First-principles data

With PET-OMAD-S (machine-learned potential), we obtain for K4Li4Se3S [I4mm] a mean atomic volume of 23 A^3/atom.
With HSE, we obtain for SrCaBi2O6 [R3] (-2.25% biaxial strain in the (10-10) plane) a mean atomic volume of 15 A^3/atom.
Calculations on Ta6PtSn [Pm-3] with GGA-PBEsol yield a mean atomic volume of 18 A^3/atom.
Calculations on VCu [P4/nmm] (at 16 GPa) with GGA-PBEsol yield a mean atomic volume of 11 A^3/atom.
Calculations on MgCd2O3 [P-3m1] (under biaxial strain of -0.75% in the (0001) plane) with PET-OMat-S (machine-learned potential) yield a mean atomic volume of 12 A^3/atom.
With GGA-PBEsol, we obtain for BaSrAuAs [F-43m] a mean atomic volume of 28 A^3/atom.
With GGA-PBEsol, we obtain for MnHgCl2 [C2/m] a mean atomic volume of 26 A^3/atom.
With SCAN, we obtain for Ti2W3N5 [P-6m2] a mean atomic volume of 10 A^3/atom.